DFT results

Compound; Symmetry; Case; Method; Remark; Result
bimolecular gas-phase exchange SnHCl3 + SiH4 → SnH2Cl2 + SiH3Cl; -; -; transition-state theory with Eckart tunneling on PBE0-D3(BJ)//ωB97X-D3(BJ); not checked against measurements; "log10 of the high-pressure-limit rate constant (cm³ molecule⁻¹ s⁻¹) at 100 °C -31.2; log10 of the high-pressure-limit rate constant (cm³ molecule⁻¹ s⁻¹) at 200 °C -27.3; log10 of the high-pressure-limit rate constant (cm³ molecule⁻¹ s⁻¹) at 300 °C -24.8; log10 of the high-pressure-limit rate constant (cm³ molecule⁻¹ s⁻¹) at 400 °C -23.0"
bare monoclinic ZrO2(-111); -; "C atom (bonded to H, 2 C and Mg; one of 3 alike) of intact adsorbed MgCp2, coverage 0.75 per nm²"; r2SCAN ΔSCF on r2SCAN+rVV10 geometries; "its lab check passed, but had no case like this; partly dissociated, with a bond stretched by over 18%"; C 1s BE (vs. E_vac of the adsorbate-free surface, one-point calibration to experiment) 289.15 eV
aqueous conversion of [Ce(C6H6O7)(H2O)5]²⁺ (square antiprismatic, singlet, ligand bound by 1 alcohol O and 2 carboxyl O, protonated at carboxyl O ×2) to [Ce(C6H6O7)(H2O)6]²⁺ (tricapped trigonal prismatic, singlet, ligand bound by 1 alcohol O and 2 carboxyl O, protonated at carboxyl O ×2); -; "balanced by liquid water; ligand, in any protonation state: citrate"; LC-ωPBE-D3(BJ)/SMD//B3LYP-D4 with no outer waters; not checked against measurements; standard-state Gibbs free energy change (25 °C) 24.2 kJ/mol
a 6-atom Ni cluster on bare CoSi2(111), ending in a Si-Co-Si trilayer; -; lowest flat-lying form; r2SCAN+rVV10; the flat form isn't level; "r_min(Ni-Ni) within the cluster 2.32 Å; distance to the nearest surface Si atom 2.18 Å; net Bader charge of the cluster -1.48 e; μ_spin(cluster), Hirshfeld 2.2 μ_B; cluster/support interaction energy with the isolated cluster kept at its adsorbed geometry (positive for attraction) 20.37 eV"
underdense amorphous InGaZnO4 of density 5.53 g/cm³; -; "O atom (bonded to 3 In and 1 Zn; 3.99 Å from the defect) at an O vacancy with one H 4.3 Å away (charge +1; as H on metal; the missing O was bonded to 3 Ga and 1 Zn; the metals nearest to the vacant site are Ga at 2.1 Å, Zn at 2.2 Å, Ga at 2.4 Å, Ga at 2.5 Å and Ga at 3.1 Å)"; HSE06 on r2SCAN geometries; "such values missed their lab check; a learned potential made the glass; the structure isn't a minimum in HSE06"; ¹⁷O quadrupolar coupling constant C_Q -2.86 MHz
C; Fd-3m; O on C's site next to Sn on C's site, in its lowest form at each charge; r²SCAN; -; "minimum principal component of the elastic dipole tensor for q = 0 (positive = expansive) 24.7 eV; middle principal value of the elastic dipole tensor Pij at q = 0 (positive = expands the crystal) 49.5 eV; largest principal value of the elastic dipole tensor in charge state 0 (positive for lattice expansion) 80.8 eV"
orthorhombic ZnMgO2; Pmc21; substitutional Mn impurity at the Mg site (MnMg), an ordered alloy; DD-RSH-CAM; this method missed its lab check; minimum stable charge state 0.00 e
the gas-phase abstraction Ru(PhEt)(chd) + F → Ru(cyclo[C(CHCH3)CHCHCHCHCH])(chd) + HF; -; PhEt: ethylbenzene, chd: 1,3-cyclohexadiene; ωB97X-D3(BJ); -; "q_Ru (Hirshfeld, product 1) 0.33 e; length of the newly formed F–H bond in the second product 0.93 Å; Mayer's bond order for the new fluorine-hydrogen bond in the second-listed product 0.97; F Hirshfeld charge (product 2) -0.22 e"
amorphous-phase SnO2; -; one Kr atom, at one cell's bottleneck, centred 1.55 Å from the nearest atom of the undisturbed glass, closest contact Kr to O 2.51 Å; transition-state theory on r2SCAN+rVV10; "not checked against measurements; a learned potential made the glass; bonds of the glass change; what the saddle joins is unconfirmed; one of the path's saddles is unconfirmed, so the barrier may be too low; a lower path may be missing; the top is approximate, as no saddle converged; uncertain by an order of magnitude or more; a real film may be far more permeable"; "log₁₀[P/(mol m⁻¹ s⁻¹ Pa⁻¹)] (that cell, dilute gas, 25 °C) -126.7; log₁₀[P/(mol m⁻¹ s⁻¹ Pa⁻¹)] (that cell, dilute gas, 200 °C) -85.3; log₁₀[P/(mol m⁻¹ s⁻¹ Pa⁻¹)] (that cell, dilute gas, 400 °C) -64.3"
sapphire (Al2O3); -; complex formed by a substitutional Ca impurity at the Al site and a substitutional La impurity at the Al site (CaAl–LaAl), charge 0, spin 1/2, about C1 symmetry, nucleus: O with 4 Al at 1.85 to 1.99 Å, 2.58 Å from the atom with the most spin; HSE06; -; spin-up minus spin-down p occupation in the atom's PAW sphere 0.018 electrons
HfZrO4; Pc; C on O's site next to Y on Hf's site, polar orthorhombic phase, Hf and Zr in alternate (001) planes, charge 0, spin 1/2, on the O site with 2 Hf and 2 Zr at a mean 2.19 Å, about C1 symmetry, nucleus: Y with 7 O at 2.16 to 3.02 Å and 1 C at 2.61 Å, part of the defect, 2.61 Å from the atom with the most spin; PBEsol on HSE06 geometries; this charge is never the stable one; Voronoi spin population of the atom 0.028 electrons
quartz (SiO2); P3221; complex formed by a substitutional Hf impurity at the Si site and a substitutional N impurity at the O site (HfSi–NO), charge +2, spin 1/2, about C1 symmetry, nucleus: O with 1 N at 1.32 Å and 1 Si at 1.74 Å, 1.32 Å from the atom with the most spin; PBEsol on HSE06 geometries; -; "isotropic ¹⁷O hyperfine constant A_iso -15.0 MHz; A_dip(¹⁷O) (A∥ = A_iso + 2A_dip) -51.0 MHz; ¹⁷O nuclear quadrupole coupling e²Qq/h -12.1 MHz; Voronoi spin population of the atom 0.295 electrons"
shorted MIM capacitor with a wurtzite Al0.67Sc0.33N(0001) dielectric and Mo(110) electrodes; -; 8 cation planes thick, ordered alloy with zigzag chains of the rarer cation, bcc Mo strained to fit the film, abrupt single-domain model, with 1/3 H added for each outermost cation at its top interface, at the bottom electrode; TASK on r2SCAN+rVV10 geometries; "the same calculation in r2SCAN+rVV10 missed its lab check; includes any change in the interface's bonding"; ferroelectric modulation of the electron barrier height (polarisation away from minus towards the electrode) -0.35 eV
amorphous In-Ga oxide (In:Ga = 1:2); -; "O atom (bonded to 3 Ga; 3.21 Å from the defect) at an O vacancy holding two H (charge +2; as one H on metal and a hydroxyl; the missing O was bonded to 2 In and 1 Ga; nearest metals Ga at 1.9 Å, In at 2.7 Å, Ga at 3.0 Å, Ga at 3.2 Å and In at 3.4 Å)"; r²SCAN; "not checked against measurements; a learned potential made the glass; without the cell's charged background, about 0.2 eV higher per unit of positive charge; with the core hole its sign may differ"; "initial-state O 1s core-level binding energy shift relative to the O average in the defect-free film 0.01 eV; ΔEB(O 1s, initial state) with respect to the same site in the defect-free cell 0.19 eV"
interstitial H near the interface of nitrided SiO2 on 4H-SiC(11-20); -; 1.4 Å into the amorphous SiO2 from interface 1, bonded to 1 N at charge +1, bonded to 1 Si at charge -1; r²SCAN; "one site in one model; shallow levels aren't counted; its depth differs with its charge"; "stable charge state at the VBM of 4H-SiC 1 e; q at EF = E_CBM (4H-SiC) -1 e"
Nb adatom on a free-standing 1T-PtS2 monolayer with a nearest-neighbour S divacancy across the layer, one vacancy in the top and one in the bottom face; -; -; r2SCAN+rVV10; "not checked against measurements; may not be converged; the empty opening is metastable; a trap on the path costs more to leave"; energy barrier for passing through the monolayer from the landing site 0.69 eV
aqueous SiH2(OH)-SiH3 + H2O reaction assisted by H3PO4 (Si–Si cleavage in a cluster model of silicon); -; 3 further explicit waters, etchant at 1 mol/L, direct path with no adduct; PBE0-D3(BJ)/SMD//B3LYP-D4; this method missed its lab check; "ΔG‡ at 25 °C (maximum rise in G from the reactants or any prior minimum) 110.4 kJ/mol; log10 of the reaction rate per bond in 1/s from the Eyring equation at 25 °C with 1 M etchant -6.6"
amorphous oxide of In and Zn in the atomic ratio 5:1; -; "O atom (bonded to 4 In; 2.79 Å from the defect) at an O vacancy (charge 0; the missing O was bonded to 3 In; nearest metals In at 1.5 Å, In at 1.9 Å, In at 2.7 Å, In at 2.8 Å and Zn at 2.9 Å)"; r²SCAN; "not checked against measurements; a learned potential made the glass; with the core hole its sign may differ"; "initial-state O 1s core-level binding energy shift relative to the O average in the defect-free film 0.42 eV; ΔEB(O 1s, initial state) with respect to the same site in the defect-free cell -0.04 eV"
NiCp2 adsorbed on Ni/Si-terminated NiSi(111) precovered with 7.8 Ni per nm²; -; 1.54 nm² cell; RPBE//rev-vdW-DF2; "the same calculation in rev-vdW-DF2 missed its lab check on clean surfaces; an adsorbate's ring lies on the surface, and has nearly left its metal; it binds differently on the clean surface"; shift in adsorption energy vs. the clean surface (positive if weaker) -0.38 eV
amorphous In-Ga-Zn oxide (In:Ga:Zn = 3:2:1); -; "O atom (bonded to 1 In and 2 Ga; 3.82 Å from the defect) at an O vacancy holding one H (charge +1; as H on metal; the missing O was bonded to 1 In, 1 Ga and 1 Zn; nearest metals Ga at 1.7 Å, In at 2.0 Å, Zn at 3.2 Å, Ga at 3.2 Å and In at 3.7 Å)"; HSE06 on r2SCAN geometries; "such values missed their lab check; a learned potential made the glass; includes a lasting rearrangement of the glass"; ¹⁷O quadrupolar coupling constant C_Q 5.84 MHz
reaction Ir(CH2CHCH2)(CH2CCH2)* → Ir(CH2CHCH2)* + CH2CCH2* on Si-terminated IrSi(011) (axes b < a < c) precovered with 15.3 Si per nm²; -; 1.57 nm² cell; RPBE//rev-vdW-DF2; "the saddle has no imaginary mode on a rigid slab; the surface itself rearranges; the layer is metastable; the saddle is mainly another motion than the bond's breaking; it binds differently on the clean surface"; coverage-induced shift of the transition-state energy from its clean-surface value, both relative to the gas phase -0.64 eV
amorphous phase of In-Ga-Zn-O with 1:4:1 cation stoichiometry; -; "O atom (bonded to 3 Ga; 2.85 Å from the defect) at interstitial H (charge -1; as H on metal; nearest metals Ga at 1.6 Å, Ga at 2.1 Å, In at 3.1 Å, Ga at 3.3 Å and Ga at 3.4 Å)"; HSE06 on r2SCAN geometries; "such values missed their lab check; a learned potential made the glass; usually not the lowest form at this charge; includes a lasting rearrangement of the glass"; ¹⁷O quadrupolar coupling constant C_Q 5.52 MHz
vacuum-separated ZrO2 (001) slab containing 6 cation planes and constructed from the antipolar orthorhombic structure (space group Pbca); -; indexed on a 10.1 × 5.3 × 5.1 Å cell, bare, doped with 1 La for Zr and 1 interstitial H per 53 Å² cell, dopants in the middle layers; r2SCAN+rVV10; not checked against measurements; "site-averaged lanthanum effective coordination number 7.4; average La bond length 2.431 Å; ⟨q_Bader⟩ of La 2.16 e; shortest d(La–H) 2.89 Å; mean per-bond change in bond vector at large distances from the dopants 0.12 Å"
interstitial C near the interface of Si4O5N2 on Si(001); -; 0.7 Å into the Si from interface 2, bonded to 1 H + 3 Si at charge +2, bonded to 3 Si at charge -2, Fermi level at the VBM of Si, against graphite; r²SCAN; "one site in one model; not checked against measurements"; defect formation energy in charge state 0 1.97 eV
amorphous oxide of In and Zn in the atomic ratio 1:2; -; "In atom (bonded to 6 O; 3.96 Å from the defect) at an O vacancy (charge +2; the missing O was bonded to 2 In and 2 Zn; nearest metals Zn at 2.2 Å, Zn at 2.7 Å, In at 2.8 Å, In at 3.0 Å and Zn at 3.1 Å)"; r²SCAN; "such values missed their lab check, which had only other elements; a learned potential made the glass"; "quadrupole coupling constant C_Q of ¹¹⁵In 149 MHz; asymmetry parameter η of the electric field gradient tensor 0.56"
tetragonal ZnMgSe2; P-4m2; substitutional Sb impurity at the Se site (SbSe), an ordered alloy; HSE06; "the host's gap may be too narrow; not checked against measurements"; "transition level ε(+1/0) measured from the VBM 0.75 eV; transition level ε(+1/0) measured down from the CBM 2.20 eV; transition level ε(0/-1) measured from the VBM 1.58 eV; transition level ε(0/-1) measured down from the CBM 1.36 eV"
TiTaN2; I41/amd; Au on Ti's site, an ordered alloy; RPBE on r2SCAN geometries; not checked against measurements; Au impurity formation energy, referenced to bulk Au and bulk Ti 6.94 eV
Mn at the (21-31) twin boundary in hcp Ru; -; substituting for Ru 1.3 Å from the boundary plane, one solute atom per 0.93 nm²; r²SCAN; this method missed its lab check; impurity segregation energy with respect to the substitutional position in bulk Ru (negative = attractive) -0.31 eV
hexagonal La2O3; P-3m1; complex formed by a substitutional Al impurity at the La site and a substitutional F impurity at the O site (AlLa–FO), charge 0, spin 1/2, on the O site with 6 La at a mean 2.73 Å, about C1 symmetry, nucleus: La with 7 O at 2.33 to 2.87 Å, 3.7 Å from the atom with the most spin; DD-PBE0 on HSE06 geometries; the cell is far too small for this state; Voronoi spin population of the atom 0.105 electrons
amorphous-phase ZrSiO4; -; reaction Zr-O + NH3 → Zr-NH2 + H-O of one molecule with one Zr-O bond, at one 1.98 Å bond picked for a low transition state, with the attacked Zr bonded to 6 O, and the leaving O to 2 Zr at an angle of 103° to the bond, at the transition state; r2SCAN+rVV10; "a learned potential made the glass; other bonds change too; the attacked bond doesn't fully break"; "q_Bader(attacked Zr) 2.69 e; net Bader charge on the departing O -1.29 e; net Bader charge on the reacting molecule's N -1.36 e; atoms-in-molecules (AIM) net charge of the transferred hydrogen 0.61 e"
reactant complex of the gas-phase protolysis Pt(CH3)(NH2)2Cp + NH3 → Pt(NH2)3Cp + CH4; -; singlet; ωB97X-D3(BJ); -; "molar entropy at 298 K and 1 bar referenced to the isolated reactants -146.7 J/(mol K); sum of Hirshfeld atomic charges Σq over the fragment from reactant 1 -0.22 e"
reaction Rh(Me-amd)(CO)2* → Rh(CO)2* + Me-amd* on Rh(111) precovered with 10.2 O per nm²; -; 1.57 nm² cell, Me-amd: N,N'-dimethylacetamidinate; RPBE//rev-vdW-DF2; "DFT didn't follow the whole path; the reactant is unbound in this method, so this means little"; transition-state energy relative to the adsorbed reactant 1.03 eV